DFT results

r2SCAN meta-GGA run on Rh3InPbSe2 [R-3m] finished: atomic volume = 19.4 Å3/atom
DFT (PBEsol) run on Ba3Ir4Pb4 [I-43m] finished: resistivity of a square wire of width 8 nm at 300 K = 140.7 micro-ohm cm